crystal, symmetry, case, method, remark, result
N vacancy near the pseudomorphic Al0.5Ga0.5N/GaN(0001) interface, -, "depth 4.2 Å in GaN, interface 1 = Ga-polar (0001) GaN meeting Al0.5Ga0.5N, 4 Ga nearest neighbours", HSE06, one site in one model, "net spin moment, q = +1 0.00 Bohr magnetons; shortest Ga-Ga distance across the vacancy in charge state +1 3.19 Å"
otherwise H-terminated Si(110), -, "band of the symmetric Si-Cl stretch of Cl bonded to Si (mixed with the Si-Si stretch of Si bonded to three Cl and Si; the higher in wavenumber of 2 such; one mode per cell) at the reacting site after the step SiCl4(g) → SiCl3* + Cl* (at two bonded surface atoms (bare Si and bare Si)), 1.3 nm² supercell", PBEsol, the product may have lower forms, bond length averaged over the stretching bonds 2.054 Å
β-Ga2O3, C2/m, "C on O's site next to Ti on Ga's site, charge +1, on the O site with 3 Ga at 1.84 to 1.94 Å and the Ga site with 6 O at 1.94 to 2.07 Å, atom: Ti with 5 O at 1.90 to 2.14 Å and 1 C at 2.04 Å, part of the defect", PBEsol ΔSCF on r²SCAN geometries, "such values missed their lab check, which had only other elements; less sure, as charge may have moved towards the hole", Ti 2p binding energy minus that of titanium substituting for gallium in charge state +1 -1.10 eV
an isolated pair of neutral La and Re atoms, -, "lowest electronic state found, spin-unrestricted", scalar-relativistic r²SCAN, -, net number of unpaired electrons at 0.4 Å 2; net number of unpaired electrons at 0.45 Å 2; net number of unpaired electrons at 0.5 Å 2; net number of unpaired electrons at 0.9 Å 2; net number of unpaired electrons at 1 Å 0.00; net number of unpaired electrons at 1.1 Å 0.00